Computed values

formula	space group	case	method	remark	result
ordered MoSe₁.₅Te₀.₅	P3m1	-2% isotropic strain within the (0001) plane	PET-OMAD-S+D3(BJ) (machine-learned potential)	-	strain energy 10.34 meV atom⁻¹; mean in-plane stress σ∥ (positive = tensile) -4.458 GPa
CoNi3Si4	Pmc21	+2.4% biaxial strain in the (001) plane	GFN1-xTB (tight binding)	doubtful: it relaxed to a cell whose proportions differ from the given one's by over 8%	strain energy 6.148 meV atom⁻¹; mean in-plane stress σ∥ (positive = tensile) 2.548 GPa
brownmillerite-type Sr₂In₂O₅	-	uniaxial strain ε = -2% along [001]	PBE	-	strain energy 2.548 meV atom⁻¹; uniaxial stress (+ tensile, − compressive) -2.428 GPa
YBa₂Cu₃O₇	Pmmm	+0.5% isotropic strain within the (001) plane	PET-MAD-S 1.6 (machine-learned potential)	-	strain energy 0.664 meV atom⁻¹; mean in-plane stress σ∥ (positive = tensile) 1.597 GPa
TaNb3P4	C2	-1.5% uniaxial strain along [100]	r2SCAN+rVV10	-	strain energy 4.550 meV atom⁻¹; uniaxial stress (+ tensile, − compressive) -6.181 GPa
Ga₄PN₃	P4̄3m	-2% isotropic strain within the (111) plane	GFN1-xTB (tight binding)	-	strain energy 7.035 meV atom⁻¹; mean in-plane stress σ∥ (positive = tensile) -3.824 GPa
Li₂RhAl	F4̄3m	uniaxial strain ε = +2.4% along [110]	MACE-MPA-0 (machine-learned potential)	-	strain energy 2.766 meV atom⁻¹; uniaxial stress (+ tensile, − compressive) 2.754 GPa
Pb₆SSe₂Te₃	C2	+1.6% isotropic strain within the (100) plane	GFN1-xTB (tight binding)	-	strain energy 3.593 meV atom⁻¹; mean in-plane stress σ∥ (positive = tensile) 1.104 GPa
aluminium arsenide	-	uniaxial strain ε = -2% along [111]	r2SCAN+D4	-	strain energy 4.057 meV atom⁻¹; uniaxial stress (+ tensile, − compressive) -2.839 GPa
TaNbC	P3m1	uniaxial strain ε = +3% along [0001]	PET-OMAD-S (machine-learned potential)	-	strain energy 10.93 meV atom⁻¹; uniaxial stress (+ tensile, − compressive) 8.424 GPa
ordered Mg₀.₅Zn₀.₅Al₂O₄	Cm	-0.75% isotropic strain within the (001) plane	rigid-ion Morse (force field)	-	strain energy 0.640 meV atom⁻¹; mean in-plane stress σ∥ (positive = tensile) -1.442 GPa
ordered Sn₀.₅Ge₀.₅Sb₂Te₄	-	sheet, in-plane uniaxial ε = +0.8%, ⊥ shortest lattice translation	PBE	-	strain energy 0.319 meV atom⁻¹; uniaxial membrane stress (negative in compression) 0.586 N/m